Calculated properties

Task: estimate the LAK on r2SCAN geometries result for an H atom (neighbours Ga at 1.63 Å (which has 3 O), In at 1.90 Å (4 O); nearest O at 2.64 and 2.70 Å) at an O vacancy holding one H (charge -1; as H on metal; the missing O was bonded to 1 In and 2 Ga; nearest metals Ga at 1.6 Å, In at 2.1 Å, Ga at 2.5 Å, Zn at 3.4 Å and In at 3.5 Å) in low-density amorphous structure of InGaZnO4 at 5.53 grams per cubic centimetre (remark: such values missed their lab check, which had only other elements; a learned potential made the glass; metals trap two of the electrons, and in HSE06 such forms are almost never as stable as charge +1; includes a lasting rearrangement of the glass).
Answer: quadrupole coupling C_Q of ²H 0.092 MHz and field-gradient asymmetry η 0.16

Q: What does HSE06-D3(BJ)//r2SCAN+rVV10 give for the reaction O-Zr(C5H5)(NMe2)2* + H → O-Zr(C5H5)(NMe2)(NMeCH2)* + H2 (hydrogen abstraction by a radical; following O-H* + ZrCp(NMe2)3 → O-Zr(C5H5)(NMe2)2* + HNMe2; the grafted Zr is bonded to one O of the surface) on (101) surface of α-cristobalite SiO2 with 4.9 Q³ silanols per nm² (lateral cell size 1.63 nm²) (remark: not checked against measurements)?
A: The reaction energy (from the separated reactants to the separated products) is -0.55 eV, the reaction energy (from the separated reactants to the adsorbed products, before desorption) is -0.61 eV and the desorption energy of the gaseous product is 0.06 eV.

Task: estimate the r2SCAN on r2SCAN+rVV10 geometries result for a Cl atom (bonded to W) of intact adsorbed WCl5 on pristine Ru(0001) (surface coverage 0.99 nm⁻²) (remark: at best metastable, as a reacted form is lower; a charge-transfer final state, so the main line may lie higher).
Answer: Bader charge of Cl (with the core hole, counting its charge) 0.02 e and adsorbate's gain of Bader electrons with the core hole (which overstates the charge transfer) 0.89

Task: estimate the r2SCAN+rVV10 result for initially bare monoclinic HfO2(-111), after replacing 1.5 O per nm² by 2 Br each (1.31 nm² cell).
Answer: highest occupied level of the slab (relative to vacuum) -7.00 eV and lowest unoccupied level of the slab (relative to vacuum) -3.07 eV